r2SCAN predicts that Gd₂Ni₂Zn (Immm) has a density of 8.92 g/cm^3, an energy above the lowest-energy combination of other phases of -15 meV/atom, an atomization energy per atom of 4.14 eV per atom and a density of states at the Fermi energy of 0.61 per eV per atom.
HSE06 predicts that α-Co2P2O7 (P21/c) has a magnetic moment per atom of 0.00 μB per atom.